Simulation summary

Formula  Symmetry  Case  Method  Remark  Result
4H-SiC  P63mc  N on C's site next to interstitial O, 4H polytype, charge +1, on the C site with 4 Si at 1.88 to 1.90 Å, atom: Si with 1 O at 1.59 Å, 2 C at 1.82 Å and 1 N at 1.88 Å, 1.6 Å from the defect  PBEsol ΔSCF on r2SCAN geometries  such values missed their lab check; the frozen core may make Si's shifts 10 to 20% too large  core-level Si 2p binding-energy shift (relative to the same site in the perfect crystal) 1.29 eV; core-level Si 2p binding-energy shift (relative to the mean over Si's sites in the perfect crystal) 1.31 eV
Si3N4/Si(001) interface  -  Si atom (bonded to 4 Si at 2.39 to 2.61 Å; 2.4 Å from the defect's centre; 2.3 Å into the Si from the interface) at a Si vacancy with added 2 H (charge 0; 4.3 Å into the Si from the interface) in a stack  HSE06 ΔSCF  atoms' shifts narrowly missed their lab check; one small model of the interface; the frozen core made Si's shifts 12% too large in test molecules  core-level Si 2p binding-energy shift (relative to the mean line inside the Si without the defect) 0.16 eV